r²SCAN run on Ga2Ti2O7 (I4/m, No. 87) finished: mean atomic volume = 11.3 A^3/atom
r2SCAN+rVV10 run on TaS2/single-layer α-In2Se3 (octahedral In down) finished: rigid work of separation = 0.252 J m⁻², vertical distance between the monolayer and the surface = 3.33 Å, contact work function = 6.13 eV, vacuum level with the sheet relative to that without it = -1.46 eV
r²SCAN run on Hf2B2C (R-3m, No. 166) finished: mean atomic volume = 10.9 A^3/atom
r2SCAN+rVV10 run on Fm-3m Ar(110) on C2/c Bi2Se3O10(100), fit 3 finished: W_sep = 0.0961 J m⁻², closest atomic contact across the interface = 3.20 Å, interfacial dipole energy = -0.269 eV